a-HfO2 surface covered with fluorine at 6.7 atoms/nm², reaction Ru(tmm)(CO)3 → Ru(tmm)(CO)2* + CO (Ru(tmm)(CO)3 = tricarbonyl(trimethylenemethane)ruthenium) at a full inhibitor layer of aniline (bound by aniline → aniline*; 3.3 per nm²), 1.19 nm² supercell, gas pressure 10 Pa / transition-state theory on optB88-vdW//r2SCAN+rVV10 (remark: not checked against measurements; from a constrained structure, not a true saddle; one patch of a glass that a learned potential made; the slab has a lower form; with estimated vibrations) / Arrhenius activation energy for reaction from the adsorbed state (250 °C) 2.48 eV / log10 of the first-order rate constant for reaction of the adsorbed species, in s⁻¹, at 250 °C -11.2 / log kb (base 10, backward reaction, s⁻¹) at 250 °C 7.2 / log10 of the reaction probability at 250 °C -22.4
a-SiO2 (4.1 OH/nm²), reaction C8H11O2Si* + H2O → C8H12O3Si + H* at a full inhibitor layer of trimethoxy(phenyl)silane (bound by SiPh(OMe)3 + H* → SiC8H11O2* + CH4O; 2.1 per nm²), 1.45 nm² supercell, gas pressure 10 Pa / transition-state theory on optB88-vdW//r2SCAN+rVV10 (remark: r2SCAN+rVV10 missed its lab check on layers' densities and losses; a higher saddle may lie on the way; one patch of a glass that a learned potential made; the slab has a lower form) / Arrhenius activation energy for reaction from the adsorbed state (250 °C) 1.59 eV / log10 of the first-order rate constant for reaction of the adsorbed species, in s⁻¹, at 250 °C -3.3 / log kb (base 10, backward reaction, s⁻¹) at 250 °C 2.5 / log10 of the reaction probability at 250 °C -13.6